1. O vacancy in the vicinity of the a-Al2O3/a-HfO2 interface, 0.9 Å into the a-Al2O3 from interface 1: r²SCAN (remark: one site in one model; a lower structure may be missing; the same calculation in HSE06 missed its lab check) (+2/0) charge transition level above the VBM of amorphous HfO2 2.88 eV
2. the intermediate in the aqueous cleavage of the Si-O bond of Si(OH)2F-OSiH3 (a cluster model of SiO2) by water, no further explicit waters, etchant at 1 mol/L, associative path; at this point: adduct: ωB97M-V/SMD//B3LYP-D4 Wiberg bond index of the Si–O bond to the leaving group 0.69, partial charge on the central Si from IAO population analysis 1.94 e, intrinsic atomic orbital (IAO) charge of the departing oxygen -1.03 e
3. uncovered (111) face of iridium, surface Ir atom (bonded to 9 Ir, and to Zr of the adsorbate; level with the adsorbate-free surface's top heavy atom; one of 2 alike) beside intact adsorbed Zr(NEtMe)4, adsorbate coverage of 0.63 per nm²: PBEsol ΔSCF on r2SCAN+rVV10 geometries (remark: its lab check passed, but had no case like this) Ir 4f7/2 BE (vs. E_F, one-point calibration to experiment) 60.29 eV, Ir 4f7/2 binding energy shift relative to the substrate peak -0.52 eV
4. reactant complex of the gas-phase abstraction Nb((CH3)3CN)(N(CH3)2)3 + OH → Nb(CH3C(CH2)(CH3)N)(N(CH3)2)3 + H2O, spin doublet: ωB97M-V//ωB97X-D3(BJ) (remark: not checked against measurements) ΔH_298 with respect to the isolated reactants -200.5 kJ mol⁻¹
5. amorphous In-Ga oxide (In:Ga = 1:1), O atom (neighbours Ga at 1.88 Å (which has 4 O), Ga at 1.98 Å (5 O), In at 2.20 Å (5 O), In at 2.61 Å (5 O); 2.25 Å from the defect) at an O vacancy (charge 0; the missing O was bonded to 3 In and 1 Ga; nearest metals In at 1.7 Å, In at 2.0 Å, In at 2.4 Å, Ga at 2.4 Å and Ga at 3.4 Å): r2SCAN ΔSCF (remark: not checked against measurements; a learned potential made the glass) O 1s XPS binding energy shift vs. the mean over O atoms in the defect-free film -0.07 eV
6. HfS2 (P-3m1) with N on 5.56% of the S sites (1.7×10²¹ cm⁻³), bulk layered crystal, periodic array of neutral dopants, at the undoped r2SCAN+rVV10 lattice, no spin-orbit coupling: r2SCAN on r2SCAN+rVV10 geometries (remark: the same calculation in HSE06 missed its lab check) theoretical band gap change of the undoped host at the same hole concentration in a jellium background 0.055 eV, optical effective mass of the undoped host with the same number of holes in a jellium background 0.894 mₑ, unscreened plasma energy of the undoped host at the same hole concentration with a jellium background 1.60 eV
7. amorphous 3:2:1 indium-gallium-zinc oxide, O atom (neighbours Ga at 1.84 Å (which has 4 O), Zn at 1.96 Å (4 O), In at 2.04 Å (4 O); 2.72 Å from the defect) at an O vacancy (charge +2; the missing O was bonded to 2 In and 1 Zn; nearest metals In at 2.3 Å, In at 2.6 Å, Zn at 2.8 Å, Ga at 2.9 Å and Ga at 3.4 Å), spectral broadening 1 eV, measured ZnO peak used as the energy calibration standard: LAK with a full core hole on r2SCAN geometries (remark: not checked against measurements; a learned potential made the glass) O K-edge XANES peak height (absolute cross section, peak 1 of 3) 1.04 Mb, σ_abs at O K-edge peak 2 of 3 0.88 Mb, maximum cross-section of the 3rd of 3 peaks in the O K-edge absorption spectrum 0.47 Mb
8. low-density a-InGaZnO4 model with ρ = 5.53 g·cm⁻³, O atom (bonded to 2 In and 1 Zn; 3.62 Å from the defect) at an O vacancy (charge 0; the missing O was bonded to 2 In and 2 Ga; nearest metals Ga at 1.8 Å, In at 1.9 Å, Ga at 2.4 Å, In at 2.6 Å and Ga at 3.4 Å): r²SCAN (remark: not checked against measurements; a learned potential made the glass; with the core hole its sign may differ) O 1s BE shift (initial state only) vs. mean O BE of the defect-free film -0.49 eV, ΔE_B(O 1s, initial state) with respect to the same site in the defect-free cell -0.35 eV
9. gas-phase addition Mo((CH3)3CN)2Cl2 + H2 → MoH((CH3)3CNH)((CH3)3CN)Cl2: ωB97X-D3(BJ) product-state d_H–H of the scissile bond after cleavage 3.00 Å, Mayer bond index of the former H–H bond in the product 0.00, length of the newly formed Mo–H bond in the product 1.68 Å, MBO of the newly formed Mo–H bond in the product 0.89, length of the newly formed H–N bond in the product 1.01 Å, MBO of the newly formed H–N bond in the product 0.96
10. alpha-cristobalite SiO2 (101) surface carrying 4.9 × 10¹⁴ single silanols/cm², band of the rock of CH3 bonded to N (the 2nd highest in wavenumber of 3 such; 2 modes per cell) at the reacting site after the step O-Mo(NMe2)3* → O-MoH(NMe2)2* + MeN=CH2 (earlier: Mo(NMe2)4 binds at O-H and loses NMe2 as HNMe2), 1.6 nm² supercell: PBEsol (remark: not checked against measurements; the product may have lower forms) IR intensity per cell from the dynamic dipole normal to the surface 2.0 km/mol
11. bixbyite diindium trioxide, aluminum atom occupying an indium lattice site, lattice site of multiplicity 8 and Wyckoff letter a, bonded to 6 O, bond lengths averaging 2.18 Å: r²SCAN (remark: this charge state isn't settled) Q_Bader(Al), q = +2 2.59 e
12. (101) facet of anatase TiO2, fluorinated with 10.3 F per nm², reaction Ti(NH3)* + 4 F* → Ti vacancy + TiF4(NH3)(g) at a top Ti atom (originally bonded to 4 O and 2 F), surface unit cell of 1.16 nm²: ωB97M-V//r2SCAN+rVV10 (remark: not checked against measurements) desorption energy of the etching product 3.42 eV